At the B3LYP-D4/C-PCM with no outer waters level, [TiF5(H2O)]⁻(aq) (singlet with an octahedral ligand arrangement) shows a shortest bonded Ti–F distance of 1.814 Å, a longest Ti–F bond of 1.860 Å and a bond length R(Ti–OH₂) of 2.244 Å.

According to B3LYP-D4/C-PCM with no outer waters, the neutral complex [TiF3(OH)(H2O)2] in water (distorted octahedral, S = 0) has a shortest bonded Ti–F distance of 1.814 Å, a longest Ti–F bond of 1.834 Å, a Ti–O(hydroxide) bond distance of 1.803 Å, a shortest Ti–Ow bond distance of 2.214 Å and a longest Ti–water bond distance of 2.283 Å.